Calculated properties

With r2SCAN, we obtain for the molecular N₂ interstitial defect in a-InGaZnO₄ cooled at a rate of 3 K ps⁻¹ (remark: a learned potential made the glass; not checked against measurements; a lower hop is often missed; one hop doesn't show how mobile it is) a σ of the lowest single-hop migration energy Em of N₂ over void-adjacent sites (q = 0) of 0.68 eV.